First-principles data

compound; case; functional; remark; result
amorphous In-Ga-Zn-O (In:Ga:Zn = 2:3:1); O atom (bonded to 1 In and 2 Ga at 1.85 to 2.27 Å), defect-free, quenched sample 3; r²SCAN with semicore states; "such values missed their lab check; a learned potential made the glass"; ¹⁷O quadrupolar coupling constant C_Q 5.49 MHz
amorphous In-Ga-Zn-O (In:Ga:Zn = 1:3:6); "O atom (bonded to 1 In and 2 Ga; 2.00 Å from the defect) at interstitial H (charge +1; as a hydroxyl; nearest metals Zn at 2.3 Å, Ga at 2.5 Å, Ga at 2.6 Å, Zn at 2.7 Å and Ga at 3.1 Å)"; LAK on r²SCAN geometries; "such values missed their lab check; a learned potential made the glass"; ¹⁷O quadrupolar coupling constant C_Q 3.78 MHz
a-Ga-Zn-O (cation ratio Ga:Zn = 1:1); "O atom (neighbours Ga at 1.92 Å (which has 4 O), Zn at 2.00 Å (4 O), Zn at 2.01 Å (4 O), Zn at 2.15 Å (4 O); 3.04 Å from the defect) at an O vacancy (charge 0; the missing O was bonded to 2 Ga and 1 Zn; nearest metals Ga at 1.7 Å, Zn at 1.9 Å, Ga at 2.9 Å, Ga at 3.0 Å and Ga at 3.6 Å)"; HSE06 on r²SCAN geometries; "such values missed their lab check; a learned potential made the glass; includes a lasting rearrangement of the glass"; "¹⁷O quadrupolar coupling constant C_Q 3.14 MHz; EFG tensor asymmetry 0.78"
amorphous In-Ga-Zn-O (In:Ga:Zn = 5:1:3); "O atom (bonded to 1 In and 3 Zn; 3.36 Å from the defect) at interstitial H (charge -1; as H on metal; nearest metals Zn at 1.7 Å, Zn at 1.9 Å, In at 2.3 Å, Ga at 2.4 Å and Zn at 3.1 Å)"; r²SCAN; "such values missed their lab check; a learned potential made the glass; usually not the lowest form at this charge"; "¹⁷O quadrupolar coupling constant C_Q 3.79 MHz; EFG tensor asymmetry 0.47"